Q: What does GLLB-SC give for a nanosheet of portlandite CaH2O2 (3L)?
A: The electron effective mass is 0.60 electron masses.

Q: What does rVV10 give for a nanosheet of O6 Pb5 Sn1 (Pm, no. 6) (2L)?
A: The electron effective mass is 0.46 electron masses.

Q: What does GGA-PBE give for ordered Sc0.6Al0.2Ga0.2N (Imm2, no. 44) (remark: doubtful)?
A: The electron effective mass is 0.36 electron masses.

Task: estimate the r²SCAN+D3(BJ)-ATM result for Mg3ZnSn2O8 (R-3m).
Answer: electron effective mass 0.28 electron masses

Q: What does r²SCAN+rVV10 give for Cl3 Cs2 F3 Si1 (Fmm2, no. 42)?
A: The electron effective mass is 0.55 electron masses.

Q: What does GGA-PBE give for ordered W0.75Mo0.25Se1.5Te0.5 (Pm, no. 6)?
A: The electron effective mass is 0.65 electron masses.

Q: What does GFN1-xTB (tight binding) give for As1 B6 N3 P2 (P31m, no. 157)?
A: The electron effective mass is 0.65 electron masses.

Task: estimate the GGA-PBEsol result for Cd1 Hg1 Te3 Zn1 (Imm2, no. 44) (remark: doubtful: the gap is so narrow that the bands may be inverted).
Answer: electron effective mass 0.03 electron masses

Task: estimate the GGA-PBEsol result for ordered Sn0.5Si0.5O2 (I41md, no. 109).
Answer: electron effective mass 0.28 electron masses

Task: estimate the non-SCC DFTB+LJ (tight binding) result for a sheet of 3R-MoS2 (R3m) (4 layers).
Answer: electron effective mass 0.60 electron masses

Q: What does r²SCAN give for Cs3 F2 H1 (Immm, no. 71) (remark: doubtful)?
A: The electron effective mass is 0.68 electron masses.

Task: estimate the GGA-PBEsol result for AlNbO4 (Cmc21).
Answer: electron effective mass 2.17 electron masses

Q: What does revPBE give for ordered LiScTe0.5Se1.5 (R3m, no. 160)?
A: The electron effective mass is 1.78 electron masses.

Q: What does GGA-PBE give for ordered Ba0.5Sr0.5ZrO3 (Fm-3m, no. 225)?
A: The electron effective mass is 0.48 electron masses.

Q: What does DFT-LDA give for WAsBr (P63mc)?
A: The electron effective mass is 0.46 electron masses.

Q: What does GGA-PBEsol give for Mg5HgSSe5 (Cm)?
A: The electron effective mass is 0.16 electron masses.